DFT results

According to optPBE-vdW, the (10-10) surface of RbNiBr3 (rubidium nickel tribromide) [P63/mmc, hexagonal] (12.5 Å thick film) (remark: not the ground state; doubtful: it includes the strain energy of another functional's geometry) has a surface energy of 0.21 J m⁻².